{"formula": "monoclinic zirconium(IV) oxide", "sg": "P2₁/c", "case": "Nb–N complex (Nb_{Zr}–N_{O}), charge +1, spin 1/2, on the O site with 3 Zr at a mean 2.09 Å, about C1 symmetry, nucleus: Zr with 6 O at 2.06 to 2.25 Å and 1 N at 2.19 Å, 2.19 Å from the atom with the most spin", "xc": "HSE06", "remark": "hardly checked against measurements for such a metal; this charge is never the stable one; the isotropic part lacks core polarization", "b(⁹¹Zr) (axial hf coupling, A∥ = a + 2b) [MHz]": -1.23}